Simulation summary

Task: estimate the r²SCAN result for Sc3N2Se (space group P63/mmc).
Answer: theoretical density 4.80 g cm⁻³, signed distance to the hull of all other phases (positive above) 65 meV atom⁻¹, crystal binding energy relative to isolated atoms 6.03 eV/atom and density of states at the Fermi energy 0.23 per eV per atom

Task: estimate the r²SCAN+rVV10 result for ThYGeAs (space group R3m).
Answer: theoretical density 7.40 g cm⁻³, signed distance to the hull of all other phases (positive above) 32 meV atom⁻¹, crystal binding energy relative to isolated atoms 5.79 eV/atom and density of states at the Fermi energy 0.15 per eV per atom

Q: What does r²SCAN give for Ta3TiC4 (space group Pm-3m)?
A: The theoretical density is 12.17 g cm⁻³, the signed distance to the hull of all other phases (positive above) is 1 meV atom⁻¹, the crystal binding energy relative to isolated atoms is 8.19 eV/atom and the density of states at the Fermi energy is 0.286 per eV per atom.

Task: estimate the r²SCAN result for GaBiYSbO7 (space group Imma).
Answer: theoretical density 7.30 g cm⁻³ and crystal binding energy relative to isolated atoms 5.07 eV/atom

Q: What does PBEsol give for Zr9S2 (space group P2_1/c)?
A: The theoretical density is 6.74 g cm⁻³, the signed distance to the hull of all other phases (positive above) is 61 meV atom⁻¹ and the density of states at the Fermi energy is 0.96 per eV per atom.

Q: What does r²SCAN give for Al4GaAs5 (space group I-4)?
A: The theoretical density is 4.01 g cm⁻³, the signed distance to the hull of all other phases (positive above) is 2 meV atom⁻¹ and the crystal binding energy relative to isolated atoms is 3.75 eV/atom.

Task: estimate the r²SCAN+U result for MoBaO4 (space group P2_1/c).
Answer: theoretical density 4.66 g cm⁻³ and signed distance to the hull of all other phases (positive above) 35 meV atom⁻¹
As measured, MoBaO4 (scheelite, I41/a) has a density of 4.975 g/cm³.

Task: estimate the r²SCAN+U result for Cu2BaO2 (space group I4_1/amd).
Answer: theoretical density 5.99 g cm⁻³ and signed distance to the hull of all other phases (positive above) -43 meV atom⁻¹

Q: What does r²SCAN give for LaGaN2 (space group I-42d)?
A: The theoretical density is 6.77 g cm⁻³, the signed distance to the hull of all other phases (positive above) is 146 meV atom⁻¹ and the crystal binding energy relative to isolated atoms is 5.05 eV/atom.

Task: estimate the r²SCAN result for Y5CaP2S4 (space group C2/m).
Answer: theoretical density 4.24 g cm⁻³, signed distance to the hull of all other phases (positive above) 23 meV atom⁻¹, crystal binding energy relative to isolated atoms 5.64 eV/atom and density of states at the Fermi energy 0.31 per eV per atom

Task: estimate the r²SCAN+U result for TiNbO4 (space group I41md).
Answer: theoretical density 4.97 g cm⁻³ and signed distance to the hull of all other phases (positive above) -11 meV atom⁻¹

Q: What does r²SCAN give for YbVO4 (space group I41/amd)?
A: The theoretical density is 6.20 g cm⁻³, the signed distance to the hull of all other phases (positive above) is -185 meV atom⁻¹ and the crystal binding energy relative to isolated atoms is 6.09 eV/atom.